Relaxed structures from a DFT study of a Si vacancy near the interface of HfO2/SiO2 on Si(110)

They can include metastable forms and reference structures, such as a clean host or a free molecule. Learned potentials proposed many of the starting structures, and made any amorphous part.

A periodic cell (H4Hf34O130Si121, charge -1, net moment 1 μB), relaxed in HSE06:
289
Lattice="10.8885 0 0 0 11.549 0 -0.6497 0.8591 35.8661" pbc="T T T"
Si 2.38 5.914 0.227
Si 7.972 6.099 0.269
Si 1.164 7.975 0.344
Si 6.665 8.07 0.299
Si 2.544 9.93 0.288
Si 6.733 4.044 0.389
Si 7.854 10.136 0.419
Si 2.553 2.217 0.547
Si 1.22 0.289 0.606
Si 6.456 0.502 0.61
Si 8.094 2.142 0.582
Si 1.082 4.022 0.643
Si 3.899 6.023 2.133
Si 9.305 6.067 2.223
Si 5.292 7.966 2.235
Si 5.326 4.128 2.323
Si 10.708 7.996 2.296
Si 3.908 9.897 2.256
Si 9.322 9.936 2.304
Si 10.758 0.259 2.498
Si 5.124 0.352 2.494
Si 9.42 2.184 2.488
Si 3.799 2.321 2.525
Si 10.647 4.164 2.53
Si 2.522 6.062 4.143
Si 6.694 4.095 4.244
Si 8.063 6.012 4.196
Si 6.648 7.913 4.185
Si 1.22 8.026 4.196
Si 2.584 9.92 4.21
Si 7.983 9.854 4.235
Si 6.66 0.263 4.282
Si 1.229 0.301 4.364
Si 8.061 2.171 4.392
Si 2.326 2.397 4.444
Si 0.838 4.425 4.592
Si 9.743 5.769 5.862
Si 5.297 4.078 6.133
Si 3.899 5.98 6.09
Si 5.298 7.874 6.097
Si 10.768 7.883 6.106
Si 3.966 9.822 6.128
Si 9.374 9.802 6.142
Si 5.267 0.228 6.154
Si 10.695 0.214 6.198
Si 3.905 2.176 6.179
Si 9.551 2.282 6.287
Si 8.238 5.809 7.838
Si 6.755 7.751 7.934
Si 1.089 3.923 7.999
Si 6.711 4.003 8.018
Si 2.515 5.846 8.021
Si 1.255 7.847 8.022
Si 7.988 9.755 8.039
Si 1.258 11.696 8.02
Si 2.568 2.108 8.097
Si 8.047 2.066 8.081
Si 2.606 9.77 8.051
Si 6.65 11.715 8.053
Si 9.476 5.916 9.832
Si 5.328 7.772 9.862
Si -0.112 7.862 9.927
Si 9.382 9.766 9.943
Si -0.164 11.683 9.853
Si 3.931 2.091 10.008
Si 9.425 2.076 10.005
Si -0.106 3.998 10.028
Si 5.351 3.986 9.957
Si 3.92 5.861 9.966
Si 3.979 9.739 9.976
Si 5.29 11.695 9.958
Si 8.126 5.935 11.715
Si 6.732 7.806 11.733
Si 1.172 11.674 11.722
Si 2.413 2.118 11.84
Si 6.881 3.97 11.769
Si 1.269 7.807 11.84
Si 6.694 11.708 11.827
Si 2.578 5.881 11.946
Si 2.565 9.768 11.914
Si 8.054 9.76 11.897
Si 8.124 2 11.957
Si 1.065 4.01 12.099
Si 5.41 4.054 13.505
Si 5.181 0.373 13.579
Si 3.877 2.292 13.586
Si 5.416 7.952 13.637
Si 9.312 5.933 13.726
Si -0.059 7.731 13.743
Si 4.12 9.86 13.701
Si -0.106 11.657 13.659
Si 4.101 5.953 13.761
Si 9.506 9.635 13.794
Si 9.244 1.847 14.073
Si 10.476 3.938 14.107
O 1.241 11.812 14.656
H 5.899 0.597 14.835
H 8.306 6.144 14.806
O 6.376 8.3 14.932
O 3.34 2.733 15.122
O 5.671 3.927 15.182
O 0.822 7.754 15.172
O 8.77 9.303 15.248
O 3.537 5.434 15.261
O 3.862 9.647 15.334
O 8.28 1.432 15.384
O 0.239 4.19 15.64
Si 4.146 3.999 15.815
Si 7.296 9.192 15.9
O 6.877 10.75 16.122
Si 1.263 11.488 16.219
O 0.433 10.11 16.376
Si 0.921 8.578 16.542
Si 7.643 0.555 16.606
Si 3.448 9.853 16.854
O 2.708 11.294 16.902
O 0.533 1.102 17.008
Si -0.142 4.46 17.169
O 2.418 8.628 17.159
O 9.392 5.341 17.348
O 7.205 8.453 17.326
O 4.078 3.902 17.413
O 6.566 1.395 17.512
O 8.81 11.633 17.636
O -0.042 7.992 17.675
O 10.422 3.124 18.016
O 1.039 5.216 17.985
O 4.522 9.868 18.071
Si 0.493 1.898 18.381
O 7.055 5.864 18.647
Si 8.644 5.73 18.699
O 1.945 2.299 18.996
Si 6.534 1.788 19.089
O 8.986 7.307 19.148
Hf 6.863 7.924 19.152
Si 10.487 7.975 19.223
O 7.314 3.156 19.338
Hf 3.665 3.698 19.316
Hf 9.139 11.115 19.48
O -0.086 0.993 19.632
Si 1.24 5.506 19.584
Si 4.229 9.466 19.631
O 5.026 2.042 19.737
O 4.782 7.893 19.666
O 2.825 5.54 19.809
O 7.726 9.609 19.863
O 7.282 0.604 19.957
O 0.579 6.947 19.982
O 10.384 9.413 19.961
O 8.998 4.973 20.088
O 2.743 9.787 20.122
O 0.572 4.34 20.476
O 5.018 4.774 20.496
Hf 6.995 4.545 20.715
O 5.242 10.127 20.7
O 6.7 6.711 21.01
Hf 1.617 1.46 21.059
O 3.011 2.936 21.115
Hf 4.496 6.634 21.412
O 9.042 11.277 21.523
Hf 6.916 10.755 21.574
O 3.177 12.023 21.785
Hf 10.096 4.652 21.92
Hf 4.596 2.094 21.967
O 3.094 7.959 22.018
O 0.727 11.193 21.983
O 6.393 3.055 22.06
O 9.545 7.445 22.104
Hf 2.491 9.99 22.129
Hf 9.992 9.427 22.225
O 8.076 5.021 22.518
O 7.787 9.206 22.581
O 5.661 11.993 22.618
O 9.449 2.874 22.699
O 1.016 2.15 22.816
O 3.398 5.575 22.791
Hf 7.731 7.12 22.802
O 0.951 8.778 22.933
O 0.519 5.546 22.982
O 5.604 7.396 23.1
Hf 10.142 0.871 23.23
Hf 1.782 6.975 23.442
O 3.752 2.888 23.712
Hf 7.578 2.898 23.749
O 3.784 10.014 23.754
O 8.238 0.974 23.886
O 9.792 10.486 23.887
O 5.966 4.686 24.453
Hf 4.002 4.835 24.529
Hf 4.877 8.486 24.62
O 6.278 10.12 24.633
Hf 4.965 11.67 24.572
Hf 1.907 2.293 24.733
O 8.323 6.72 24.75
O 6.048 1.865 24.793
O 3.327 7.112 24.828
O 0.196 1.147 25.004
O 3.127 0.774 25.255
O 2.083 4.275 25.269
O 0.683 6.799 25.357
Hf 8.274 10.537 25.407
O 7.935 3.519 25.647
Hf 7.136 5.448 26.011
O 5.853 7.087 26.003
O 9.68 9.196 25.994
Hf 9.792 7.322 26.115
O 8.896 12.018 26.472
O 4.499 9.233 26.595
O 5.248 11.815 26.636
Hf 6.417 2.355 26.739
O 3.881 5.421 26.658
Hf 1.748 5.682 26.806
O 1.59 2.054 26.884
O 7.351 9.861 27.074
Hf -0.1 12.082 27.053
O 4.387 2.576 27.201
O 8.577 6.133 27.322
Hf 3.24 0.806 27.411
O 6.211 4.285 27.403
O 1.725 10.84 27.38
Hf 4.447 7.343 27.467
O 0.139 4.685 27.577
O 2.433 7.552 27.614
Hf 5.707 10.212 27.918
O -0.138 7.425 27.979
Hf 1.098 9.048 28.285
Hf 4.39 4.193 28.44
O 6.801 1.681 28.521
O -0.436 1.777 28.478
O 2.451 4.561 28.477
O -0.501 10.483 28.499
Hf 1.023 3.062 28.708
O 5.338 8.51 28.94
Hf 9.753 5.684 28.989
O 4.891 6.072 29.037
O 4.275 11.444 29.01
O 2.615 1.837 29.26
O 8.012 11.325 29.636
O 8.233 4.638 29.734
Si 9.474 10.668 29.838
Si 7.284 1.183 29.967
O 0.175 4.355 30.142
O 1.706 8.964 30.093
O 4.638 3.304 30.347
O 9.151 9.191 30.296
Hf 4.078 1.147 30.593
O 8.308 2.212 30.643
O 9.703 6.775 30.631
Hf 5.338 7.236 30.652
O 6.003 0.92 30.903
O -0.55 11.505 30.905
Si 8.141 3.763 31.081
O 7.197 7.571 31.08
Si 8.76 7.937 31.21
O 3.956 8.4 31.374
Si 2.366 8.499 31.518
O 0.38 2.332 31.65
Si 0.021 3.918 31.719
Si 5.153 4.063 31.746
O 4.804 5.612 31.708
O 6.753 3.918 31.879
O 1.755 7.065 31.946
O 9.358 4.113 32.11
O 3.257 11.807 32.126
Si -0.278 0.923 32.158
O 1.064 4.684 32.678
O 9.031 8.402 32.73
O 1.988 9.542 32.674
O 4.39 3.158 32.868
O 9.248 1.164 32.982
O 0.824 11.8 33.104
Si 1.241 6.219 33.218
Si 2.251 11.06 33.154
O -0.237 6.635 33.683
Si 9.56 7.739 34.087
Si 4.336 3.142 34.506
O 2.22 6.442 34.504
Si 8.939 1.219 34.567
O 2.717 10.996 34.709
O 8.342 6.999 34.838
O 8.159 2.577 34.995
O 2.807 3.169 35.019
O 5.118 4.491 34.963
O -0.621 8.873 34.993
H 5.109 8.94 34.977
O 8.106 11.43 34.956
O 5.02 1.778 35.057
O -0.513 1.268 35.259
H -0.541 4.72 35.391

A periodic cell (H4Hf34O130Si121, charge -2), relaxed in HSE06:
289
Lattice="10.8885 0 0 0 11.549 0 -0.6497 0.8591 35.8661" pbc="T T T"
Si 2.489 5.859 0.245
Si 6.816 7.98 0.337
Si 2.642 9.867 0.316
Si 6.85 3.968 0.415
Si 8.113 5.998 0.394
Si 1.259 7.912 0.372
Si 7.994 10.055 0.379
Si 2.678 2.155 0.529
Si 1.325 0.238 0.621
Si 6.598 0.401 0.571
Si 8.208 2.07 0.601
Si 1.205 3.964 0.715
Si 4.033 5.97 2.112
Si 5.458 4.072 2.336
Si 5.423 7.895 2.258
Si 10.788 7.925 2.322
Si 4.008 9.805 2.283
Si 9.403 9.87 2.307
Si 4.032 2.183 2.411
Si 9.431 5.969 2.386
Si 5.298 0.229 2.456
Si 10.834 0.191 2.492
Si 9.521 2.132 2.52
Si 10.81 4.069 2.657
Si 2.671 5.986 4.109
Si 1.256 7.893 4.24
Si 6.745 7.851 4.241
Si 2.622 9.806 4.218
Si 8.04 9.815 4.231
Si 1.307 0.203 4.348
Si 6.756 0.237 4.308
Si 2.62 2.172 4.271
Si 6.765 4.077 4.301
Si 8.155 2.17 4.423
Si 8.189 5.947 4.381
Si 1.324 4.107 4.55
Si 5.302 4.073 6.144
Si 3.94 6.006 6.096
Si 5.324 7.895 6.109
Si 3.986 9.824 6.141
Si 5.319 0.214 6.155
Si 10.724 0.194 6.176
Si 3.954 2.134 6.176
Si 10.754 7.907 6.161
Si 9.377 9.816 6.152
Si 9.634 2.28 6.345
Si 9.641 5.845 6.319
Si 0.617 4.087 6.902
Si 2.325 5.821 7.847
Si 2.3 2.316 7.859
Si 1.239 0.21 8.013
Si 1.249 7.915 8.04
Si 6.63 7.871 8.037
Si 6.652 0.232 8.064
Si 8.049 2.143 8.111
Si 6.663 4.056 8.055
Si 8.042 5.977 8.052
Si 2.587 9.837 8.054
Si 7.964 9.811 8.059
Si 10.664 11.756 9.833
Si 5.154 0.282 9.88
Si 3.701 2.231 9.85
Si 5.229 4.036 9.934
Si -0.065 4.066 9.853
Si 3.731 5.865 9.869
Si 9.422 5.938 9.932
Si 5.14 7.828 9.879
Si -0.169 7.897 9.928
Si 9.419 2.188 10.029
Si 3.899 9.837 9.999
Si 9.346 9.819 9.951
Si 6.604 7.846 11.722
Si 1.088 11.748 11.715
Si 2.31 2.204 11.791
Si 6.787 4.022 11.75
Si 8.032 5.996 11.768
Si 1.207 7.865 11.834
Si 7.914 9.826 11.839
Si 6.569 11.81 11.762
Si 8.051 2.058 11.939
Si 2.472 5.907 11.91
Si 2.473 9.85 11.921
Si 0.922 4.07 12.02
Si 3.784 2.344 13.545
Si 5.323 4.096 13.489
Si 5.101 0.434 13.552
Si 5.306 7.996 13.634
Si -0.21 11.701 13.638
Si 4 5.988 13.729
Si -0.157 7.788 13.709
Si 9.381 9.684 13.737
Si 4.039 9.924 13.691
Si 9.223 5.979 13.773
Si 9.157 1.901 14.062
Si 10.406 3.981 14.092
O 1.135 11.803 14.657
H 5.86 0.664 14.785
H 8.273 6.214 14.899
O 6.257 8.323 14.951
O 3.24 2.77 15.094
O 0.725 7.853 15.145
O 5.577 3.966 15.173
O 3.437 5.471 15.241
O 8.666 9.345 15.209
O 3.783 9.733 15.333
O 8.206 1.462 15.39
O 0.185 4.209 15.642
Si 4.045 4.034 15.784
Si 7.206 9.221 15.879
O 6.786 10.776 16.131
Si 1.163 11.524 16.224
Si 0.833 8.631 16.532
O 0.321 10.162 16.45
Si 7.568 0.577 16.592
Si 3.363 9.905 16.847
O 2.605 11.337 16.924
O 0.454 1.166 16.996
O 2.336 8.675 17.142
Si -0.179 4.488 17.164
O 7.153 8.482 17.317
O 3.984 3.929 17.393
O 9.358 5.376 17.354
O 6.499 1.416 17.514
O 8.732 11.652 17.635
O -0.102 7.993 17.666
O 10.377 3.174 18.049
O 1.008 5.239 17.985
O 4.444 9.902 18.064
Si 0.439 1.933 18.381
O 7.017 5.877 18.648
Si 8.607 5.748 18.702
O 1.898 2.315 18.999
Si 6.492 1.803 19.084
Hf 6.825 7.941 19.13
O 8.94 7.325 19.16
Si 10.444 7.993 19.213
O 7.278 3.168 19.337
Hf 3.617 3.713 19.295
Hf 9.099 11.137 19.464
O -0.132 1.013 19.63
Si 1.207 5.535 19.578
Si 4.181 9.482 19.619
O 4.984 2.061 19.732
O 4.745 7.911 19.655
O 2.793 5.564 19.815
O 7.682 9.627 19.855
O 7.241 0.622 19.96
O 0.544 6.974 19.977
O 10.341 9.43 19.955
O 8.959 4.99 20.091
O 2.696 9.786 20.128
O 0.541 4.374 20.48
O 4.982 4.78 20.482
Hf 6.958 4.555 20.71
O 5.194 10.145 20.689
Hf 1.586 1.467 21.05
O 6.657 6.718 21.011
O 2.974 2.946 21.11
Hf 4.463 6.639 21.392
O 9.005 11.285 21.517
Hf 6.882 10.756 21.555
O 3.147 12.028 21.775
Hf 4.566 2.098 21.944
Hf 10.065 4.678 21.918
O 3.069 7.965 22.023
O 0.696 11.197 21.978
O 6.359 3.065 22.057
O 9.514 7.444 22.1
Hf 2.46 9.995 22.128
Hf 9.959 9.432 22.212
O 8.04 5.027 22.519
O 7.758 9.207 22.569
O 5.639 12.004 22.612
O 9.429 2.889 22.692
O 0.996 2.149 22.817
O 3.38 5.579 22.786
Hf 7.698 7.123 22.8
O 0.92 8.779 22.931
O 0.495 5.557 22.988
O 5.577 7.398 23.102
Hf 10.12 0.878 23.228
Hf 1.764 6.979 23.442
O 3.74 2.887 23.704
Hf 7.556 2.913 23.739
O 3.765 10.019 23.752
O 8.224 0.991 23.894
O 9.764 10.491 23.877
O 5.96 4.682 24.454
Hf 3.995 4.832 24.517
Hf 4.853 8.49 24.616
O 6.262 10.122 24.631
Hf 4.956 11.678 24.562
Hf 1.897 2.288 24.727
O 8.314 6.717 24.747
O 6.039 1.87 24.801
O 3.312 7.108 24.831
O 0.19 1.137 25.003
O 3.121 0.776 25.253
O 2.079 4.268 25.262
O 0.679 6.795 25.363
Hf 8.262 10.537 25.405
O 7.934 3.522 25.64
Hf 7.134 5.446 26.012
O 5.85 7.085 25.997
O 9.665 9.192 25.978
Hf 9.787 7.32 26.112
O 8.903 12.009 26.472
O 3.889 5.404 26.649
O 4.483 9.221 26.595
O 5.236 11.802 26.628
Hf 6.433 2.346 26.741
Hf 1.752 5.665 26.799
O 1.595 2.047 26.886
O 7.347 9.863 27.076
Hf -0.095 12.066 27.052
O 4.408 2.56 27.219
O 8.579 6.129 27.321
Hf 3.246 0.802 27.414
O 6.226 4.272 27.413
O 1.734 10.83 27.383
Hf 4.448 7.328 27.462
O 0.147 4.678 27.576
O 2.434 7.528 27.613
Hf 5.694 10.202 27.909
O -0.144 7.433 27.98
Hf 1.117 9.034 28.291
Hf 4.401 4.183 28.445
O 6.855 1.622 28.497
O -0.426 1.764 28.474
O 2.462 4.543 28.468
O -0.489 10.451 28.501
Hf 1.036 3.045 28.722
O 5.344 8.496 28.928
Hf 9.772 5.687 28.988
O 4.901 6.063 29.032
O 4.288 11.436 29.01
O 2.635 1.831 29.266
O 8.271 4.616 29.726
O 8.069 11.292 29.675
Si 9.537 10.655 29.873
Si 7.333 1.155 29.956
O 0.21 4.374 30.131
O 1.746 8.938 30.09
O 4.682 3.298 30.344
O 9.264 9.203 30.423
Hf 4.118 1.141 30.598
O 8.349 2.193 30.628
O 9.72 6.76 30.64
Hf 5.374 7.227 30.645
O 6.043 0.906 30.882
O -0.449 11.524 30.877
O 7.231 7.602 31.045
Si 8.195 3.741 31.074
Si 8.797 7.918 31.258
O 4.001 8.393 31.37
Si 2.409 8.481 31.518
O 0.457 2.337 31.592
Si 0.081 3.918 31.704
Si 5.214 4.048 31.746
O 4.866 5.598 31.704
O 6.813 3.907 31.873
O 1.817 7.043 31.948
Si -0.179 0.929 32.139
O 9.416 4.089 32.099
O 3.353 11.766 32.132
O 1.143 4.657 32.657
O 2.028 9.53 32.665
O 9.007 8.289 32.81
O 4.478 3.126 32.864
O 9.354 1.163 32.971
O 0.933 11.82 33.075
Si 1.319 6.185 33.224
Si 2.331 11.035 33.163
O -0.164 6.579 33.673
Si 9.643 7.665 34.145
Si 4.435 3.09 34.509
O 2.299 6.396 34.502
Si 9.073 1.168 34.568
O 2.788 10.946 34.713
O 8.27 11.352 34.928
O 5.128 1.725 35.044
O 8.291 2.515 35.015
O 2.889 3.105 34.967
O 5.217 4.434 34.985
O 8.507 6.898 34.98
O -0.501 8.821 34.989
H 5.277 8.778 35
O -0.368 1.214 35.233
H -0.443 4.67 35.481

A periodic cell (H4Hf34O130Si121, charge -2), relaxed in HSE06:
289
Lattice="10.8885 0 0 0 11.549 0 -0.6497 0.8591 35.8661" pbc="T T T"
Si 2.41 5.865 0.23
Si 8.006 6.022 0.311
Si 6.706 7.996 0.315
Si 2.567 9.852 0.31
Si 6.759 3.973 0.39
Si 1.176 7.911 0.368
Si 7.893 10.06 0.406
Si 2.586 2.145 0.521
Si 1.244 0.221 0.614
Si 6.486 0.414 0.587
Si 8.115 2.067 0.578
Si 1.119 3.95 0.587
Si 3.949 5.975 2.117
Si 5.349 4.07 2.312
Si 9.318 5.984 2.287
Si 5.37 7.882 2.274
Si 10.718 7.918 2.322
Si 3.926 9.792 2.279
Si 9.338 9.865 2.311
Si 5.135 0.249 2.458
Si 10.765 0.194 2.493
Si 9.43 2.121 2.483
Si 3.849 2.236 2.482
Si 10.69 4.087 2.475
Si 2.573 6.008 4.111
Si 6.705 4.054 4.237
Si 6.754 7.764 4.233
Si 1.212 7.931 4.237
Si 2.566 9.843 4.221
Si 6.637 0.16 4.258
Si 7.985 2.076 4.331
Si 8 9.764 4.252
Si 1.234 0.247 4.36
Si 2.378 2.32 4.372
Si 8.24 5.842 4.368
Si 0.957 4.324 4.485
Si 5.248 0.221 6.144
Si 5.299 4.067 6.13
Si 10.046 5.254 6.146
Si 3.914 5.979 6.092
Si 10.751 7.663 6.148
Si 5.327 7.856 6.097
Si 9.419 9.708 6.142
Si 3.97 9.802 6.125
Si 10.642 0.233 6.161
Si 3.886 2.184 6.165
Si 9.443 2.34 6.172
Si 8.236 5.785 7.872
Si 6.764 7.739 7.949
Si 1.217 0.24 7.979
Si 8.021 2.081 8.041
Si 2.419 2.278 8.001
Si 6.68 4.014 8.043
Si 0.967 4.24 7.954
Si 1.262 7.924 8.024
Si 7.988 9.749 8.02
Si 2.584 9.856 8.036
Si 6.645 11.719 8.033
Si 2.57 5.966 8.066
Si 10.707 11.731 9.834
Si 3.828 2.175 9.93
Si 9.427 5.969 9.881
Si 5.329 7.836 9.867
Si -0.125 7.899 9.923
Si 9.372 9.805 9.93
Si 5.235 11.771 9.905
Si 9.419 2.132 9.965
Si 5.315 4.016 9.964
Si -0.124 4.075 10.047
Si 3.942 5.924 9.998
Si 3.956 9.797 9.961
Si 6.711 7.875 11.748
Si 1.148 11.719 11.709
Si 2.391 2.161 11.827
Si 6.859 4.012 11.769
Si 8.088 5.993 11.756
Si 1.253 7.855 11.838
Si 6.654 11.782 11.78
Si 8.118 2.05 11.931
Si 2.546 9.819 11.904
Si 8.025 9.832 11.874
Si 2.562 5.929 11.954
Si 1.05 4.053 12.105
Si 5.393 4.089 13.507
Si 5.172 0.417 13.561
Si 3.86 2.329 13.576
Si 5.385 7.999 13.643
Si -0.085 7.78 13.73
Si 4.097 9.912 13.691
Si -0.123 11.692 13.651
Si 4.082 5.991 13.766
Si 9.293 5.976 13.755
Si 9.473 9.684 13.772
Si 9.232 1.885 14.057
Si 10.464 3.976 14.106
O 1.222 11.823 14.663
H 5.916 0.631 14.806
H 8.325 6.191 14.87
O 6.33 8.337 14.959
O 3.316 2.766 15.119
O 5.653 3.956 15.191
O 0.797 7.82 15.166
O 8.74 9.347 15.235
O 3.523 5.471 15.275
O 3.828 9.721 15.332
O 8.271 1.463 15.382
O 0.231 4.208 15.652
Si 4.125 4.028 15.809
Si 7.274 9.229 15.896
O 6.856 10.783 16.143
Si 1.236 11.523 16.227
O 0.398 10.154 16.424
Si 0.898 8.621 16.542
Si 7.631 0.591 16.598
Si 3.424 9.897 16.852
O 2.674 11.334 16.933
O 0.512 1.153 17.004
Si -0.146 4.484 17.174
O 2.398 8.668 17.158
O 7.205 8.486 17.329
O 4.056 3.924 17.415
O 9.391 5.371 17.359
O 6.556 1.43 17.513
O 8.793 11.671 17.642
O -0.052 8.007 17.676
O 10.41 3.162 18.043
O 1.038 5.237 17.995
O 4.503 9.897 18.07
Si 0.479 1.927 18.385
Si 8.64 5.753 18.707
O 7.049 5.884 18.652
O 1.933 2.32 19.004
Si 6.527 1.81 19.089
Hf 6.857 7.946 19.142
O 8.978 7.329 19.16
Si 10.481 7.997 19.222
O 7.311 3.174 19.348
Hf 3.652 3.714 19.31
Hf 9.13 11.139 19.474
O -0.094 1.012 19.635
Si 1.235 5.532 19.59
Si 4.218 9.485 19.625
O 5.018 2.062 19.738
O 4.775 7.912 19.663
O 2.821 5.564 19.822
O 7.718 9.63 19.866
O 7.272 0.624 19.96
O 0.573 6.972 19.987
O 10.375 9.433 19.964
O 8.989 4.995 20.097
O 2.733 9.797 20.126
O 0.567 4.368 20.487
O 5.011 4.787 20.495
Hf 6.986 4.562 20.719
O 5.231 10.146 20.697
O 6.687 6.726 21.015
Hf 1.611 1.474 21.059
O 3.003 2.949 21.119
Hf 4.486 6.645 21.403
O 9.034 11.293 21.524
Hf 6.909 10.768 21.568
O 3.17 12.033 21.783
Hf 10.088 4.672 21.924
Hf 4.59 2.104 21.961
O 3.086 7.97 22.021
O 0.721 11.203 21.985
O 6.383 3.069 22.064
O 9.536 7.456 22.11
Hf 2.483 10.001 22.129
Hf 9.984 9.44 22.223
O 8.065 5.034 22.524
O 7.779 9.219 22.581
O 5.656 12.005 22.62
O 9.445 2.891 22.702
O 1.012 2.157 22.821
O 3.395 5.585 22.792
Hf 7.72 7.132 22.805
O 0.943 8.788 22.936
O 0.513 5.56 22.989
O 5.596 7.406 23.104
Hf 10.136 0.882 23.231
Hf 1.779 6.986 23.445
O 3.751 2.893 23.714
Hf 7.571 2.911 23.75
O 3.779 10.023 23.755
O 8.234 0.989 23.886
O 9.785 10.497 23.887
O 5.963 4.688 24.457
Hf 3.999 4.839 24.528
Hf 4.869 8.494 24.623
O 6.272 10.126 24.636
Hf 4.963 11.68 24.573
Hf 1.906 2.294 24.737
O 6.047 1.871 24.8
O 8.318 6.72 24.752
O 3.322 7.12 24.831
O 0.195 1.15 25.006
O 3.126 0.778 25.259
O 2.08 4.275 25.268
O 0.683 6.8 25.362
Hf 8.269 10.536 25.41
O 7.935 3.525 25.649
Hf 7.133 5.451 26.016
O 5.85 7.091 26.004
O 9.67 9.19 25.985
Hf 9.79 7.318 26.117
O 8.901 12.015 26.47
O 4.492 9.234 26.599
O 5.243 11.812 26.638
Hf 6.421 2.354 26.745
O 3.881 5.417 26.655
Hf 1.746 5.675 26.809
O 1.593 2.053 26.89
O 7.348 9.866 27.079
Hf -0.097 12.078 27.056
O 4.394 2.572 27.21
O 8.575 6.13 27.324
Hf 3.243 0.806 27.422
O 6.215 4.282 27.411
O 1.727 10.839 27.382
Hf 4.444 7.341 27.468
O 0.141 4.681 27.579
O 2.431 7.543 27.612
Hf 5.7 10.21 27.924
O -0.14 7.425 27.979
Hf 1.102 9.043 28.286
Hf 4.393 4.19 28.447
O 6.825 1.654 28.512
O -0.435 1.774 28.476
O 2.453 4.552 28.477
O -0.501 10.469 28.496
Hf 1.026 3.054 28.723
O 5.337 8.504 28.937
Hf 9.755 5.68 28.997
O 4.889 6.07 29.035
O 4.279 11.444 29.016
O 2.619 1.831 29.271
O 8.243 4.625 29.734
O 8.034 11.31 29.653
Si 9.499 10.659 29.854
Si 7.302 1.169 29.966
O 0.18 4.357 30.14
O 1.72 8.951 30.085
O 4.659 3.299 30.338
O 9.192 9.191 30.345
Hf 4.09 1.143 30.614
O 8.321 2.203 30.639
O 9.703 6.768 30.634
Hf 5.343 7.225 30.657
O 6.016 0.91 30.895
O -0.503 11.507 30.888
Si 8.157 3.751 31.084
O 7.203 7.576 31.053
Si 8.766 7.927 31.232
O 3.968 8.397 31.369
Si 2.375 8.484 31.514
O 0.398 2.327 31.628
Si 0.039 3.912 31.72
Si 5.171 4.046 31.749
O 4.82 5.595 31.707
O 6.771 3.91 31.878
O 1.778 7.043 31.926
O 9.375 4.102 32.108
O 3.298 11.768 32.135
Si -0.242 0.913 32.156
O 1.097 4.668 32.662
O 1.986 9.527 32.661
O 4.415 3.108 32.844
O 8.997 8.353 32.765
O 9.28 1.13 32.974
O 0.873 11.806 33.089
Si 1.266 6.205 33.211
Si 2.279 11.032 33.168
O -0.22 6.613 33.642
Si 9.572 7.689 34.111
Si 4.369 3.07 34.495
O 2.246 6.432 34.486
Si 8.972 1.153 34.567
O 2.733 10.939 34.717
O 5.145 4.422 34.949
O 8.391 6.917 34.881
O 8.145 11.356 34.935
O 5.062 1.705 35.021
O 8.19 2.508 34.987
O 2.833 3.079 34.979
O -0.598 8.825 34.998
H 5.136 8.854 35.002
O -0.475 1.184 35.246
H -0.453 4.659 35.291
